[transition-state theory on r2SCAN+rVV10] bare (0001) face of ruthenium, tetrakis(dimethylamido)hafnium adsorbed on a full inhibitor layer of 1,2-ethanedithiol (bound by ethanedithiol → C2H5S2* + ½ H2; 3.2 per nm²), less one molecule per cell,, 1.57 nm² cell (remark: not checked against measurements; with estimated vibrations): k_B T² d ln k_des/dT for molecular desorption at 250 °C = 1.02 eV, log10(ν_des / s⁻¹) for desorption of the intact molecule at 250 °C = 19.1, log10 of the rate constant for non-dissociative desorption in s⁻¹ at 150 °C = 6.9, log10 of the rate constant for non-dissociative desorption in s⁻¹ at 250 °C = 9.2, log10 of the rate constant for non-dissociative desorption in s⁻¹ at 350 °C = 10.8
[transition-state theory on HSE06-D3(BJ)//r2SCAN+rVV10] fluorine-functionalized amorphous SiO2 at a coverage of 4.1 F/nm², tetrakis(ethylmethylamido)hafnium adsorbed, 1.45 nm² cell (remark: not checked against measurements; one patch of a glass that a learned potential made; the slab has a lower form): k_B T² d ln k_des/dT for molecular desorption at 250 °C = 1.09 eV, log10 of the rate constant for non-dissociative desorption in s⁻¹ at 150 °C = 8.7, log10 of the rate constant for non-dissociative desorption in s⁻¹ at 250 °C = 11.2, log10 of the rate constant for non-dissociative desorption in s⁻¹ at 350 °C = 12.8
[transition-state theory on r2SCAN+rVV10] bare (110) face of tungsten, HfCl4 adsorbed on a full inhibitor layer of phenol (bound by phenol → C6H5O* + ½ H2; 2.7 per nm²), 1.48 nm² cell (remark: not checked against measurements; with estimated vibrations): k_B T² d ln k_des/dT for molecular desorption at 250 °C = 0.72 eV, log10(ν_des / s⁻¹) for desorption of the intact molecule at 250 °C = 17.8, log10 of the rate constant for non-dissociative desorption in s⁻¹ at 150 °C = 9.2, log10 of the rate constant for non-dissociative desorption in s⁻¹ at 250 °C = 10.9, log10 of the rate constant for non-dissociative desorption in s⁻¹ at 350 °C = 12.0
[transition-state theory on optB88-vdW//r2SCAN+rVV10] bare (100) face of copper, tetrakis(dimethylamido)hafnium adsorbed on a full inhibitor layer of aniline (bound by aniline → C6H6N* + ½ H2; 3.9 per nm²), less one molecule per cell,, 1.01 nm² cell (remark: not checked against measurements; with estimated vibrations): k_B T² d ln k_des/dT for molecular desorption at 250 °C = 1.22 eV, log10 of the rate constant for non-dissociative desorption in s⁻¹ at 150 °C = 4.6, log10 of the rate constant for non-dissociative desorption in s⁻¹ at 250 °C = 7.4, log10 of the rate constant for non-dissociative desorption in s⁻¹ at 350 °C = 9.2
[transition-state theory on rev-vdW-DF2//r2SCAN+rVV10] TiN (100), bare, dicarbonyl(cyclopentadienyl)(ethyl)ruthenium adsorbed on a full inhibitor layer of acetic acid (bound by AcOH → C2H3O2* + ½ H2; 5.6 per nm²), less one molecule per cell,, 1.78 nm² cell (remark: not checked against measurements; with estimated vibrations): k_B T² d ln k_des/dT for molecular desorption at 250 °C = 0.92 eV, log10 of the rate constant for non-dissociative desorption in s⁻¹ at 150 °C = 6.9, log10 of the rate constant for non-dissociative desorption in s⁻¹ at 250 °C = 9.1, log10 of the rate constant for non-dissociative desorption in s⁻¹ at 350 °C = 10.5
[transition-state theory on ωB97M-V//r2SCAN+rVV10] bare amorphous HfO2 surface, tetrakis(dimethylamido)hafnium adsorbed on a full inhibitor layer of (dimethylamino)trimethylsilane (bound by SiMe3(NMe2) → SiC3H9* + C2H6N*; 0.8 per nm²), 1.19 nm² cell (remark: not checked against measurements; one patch of a glass that a learned potential made; with estimated vibrations): k_B T² d ln k_des/dT for molecular desorption at 250 °C = 2.27 eV, log10 of the rate constant for non-dissociative desorption in s⁻¹ at 150 °C = -1.4, log10 of the rate constant for non-dissociative desorption in s⁻¹ at 250 °C = 3.8, log10 of the rate constant for non-dissociative desorption in s⁻¹ at 350 °C = 7.3
[transition-state theory on optB88-vdW//r2SCAN+rVV10] bare (110) face of molybdenum, MoOF4 adsorbed on a full inhibitor layer of acetic acid (bound by AcOH → C2H3O* + O* + ½ H2; 3.9 per nm²), 1.54 nm² cell (remark: not checked against measurements; with estimated vibrations): k_B T² d ln k_des/dT for molecular desorption at 400 °C = 1.51 eV, log10 of the rate constant for non-dissociative desorption in s⁻¹ at 250 °C = 2.6, log10 of the rate constant for non-dissociative desorption in s⁻¹ at 400 °C = 5.9, log10 of the rate constant for non-dissociative desorption in s⁻¹ at 550 °C = 7.9
[transition-state theory on rev-vdW-DF2//r2SCAN+rVV10] hydroxylated monoclinic ZrO2 (-111) surface with a bridging OH density of 4.5 nm⁻², MoCl5 adsorbed on a full inhibitor layer of ethanol (bound by EtOH + OH* → C2H5O* + H2O; 4.5 per nm²), less one molecule per cell,, 1.33 nm² cell (remark: not checked against measurements; with estimated vibrations): k_B T² d ln k_des/dT for molecular desorption at 400 °C = 1.36 eV, log10 of the rate constant for non-dissociative desorption in s⁻¹ at 250 °C = 4.6, log10 of the rate constant for non-dissociative desorption in s⁻¹ at 400 °C = 7.6, log10 of the rate constant for non-dissociative desorption in s⁻¹ at 550 °C = 9.4
[transition-state theory on optB88-vdW//r2SCAN+rVV10] bare (111) face of platinum, HfCl4 adsorbed on a full inhibitor layer of butylphosphonic acid (bound by BuPO3H2 → PC4H10O3* + ½ H2; 4.8 per nm²), 1.67 nm² cell (remark: not checked against measurements; with estimated vibrations): k_B T² d ln k_des/dT for molecular desorption at 250 °C = 0.88 eV, log10 of the rate constant for non-dissociative desorption in s⁻¹ at 150 °C = 6.6, log10 of the rate constant for non-dissociative desorption in s⁻¹ at 250 °C = 8.7, log10 of the rate constant for non-dissociative desorption in s⁻¹ at 350 °C = 10.0
[transition-state theory on r2SCAN+rVV10] amorphous Al2O3 with 7.2 OH per nm², Mo(CO)6 adsorbed on a full inhibitor layer of octylphosphonic acid (bound by OctPO3H2 → OctPO3H2*; 4.5 per nm²), 1.11 nm² cell (remark: not checked against measurements; one patch of a glass that a learned potential made; the reference layer relaxed to a lower form; the slab has a lower form; with estimated vibrations): k_B T² d ln k_des/dT for molecular desorption at 250 °C = 0.41 eV, log10(ν_des / s⁻¹) for desorption of the intact molecule at 250 °C = 16.4, log10 of the rate constant for non-dissociative desorption in s⁻¹ at 150 °C = 11.5, log10 of the rate constant for non-dissociative desorption in s⁻¹ at 250 °C = 12.5, log10 of the rate constant for non-dissociative desorption in s⁻¹ at 350 °C = 13.1
[transition-state theory on optB88-vdW//r2SCAN+rVV10] amorphous Si3N4 film surface with NH2 and NH site densities of 4.3 and 4.3 nm⁻², respectively, bis(ethylcyclopentadienyl)ruthenium adsorbed on a full inhibitor layer of 1,2-ethanedithiol (bound by ethanedithiol + NH2* → C2H5S2* + NH3; 3.4 per nm²), less one molecule per cell,, 1.16 nm² cell (remark: not checked against measurements; one patch of a glass that a learned potential made; the reference layer relaxed to a lower form; the slab has a lower form; with estimated vibrations): k_B T² d ln k_des/dT for molecular desorption at 250 °C = 0.99 eV, log10 of the rate constant for non-dissociative desorption in s⁻¹ at 150 °C = 6.4, log10 of the rate constant for non-dissociative desorption in s⁻¹ at 250 °C = 8.7, log10 of the rate constant for non-dissociative desorption in s⁻¹ at 350 °C = 10.2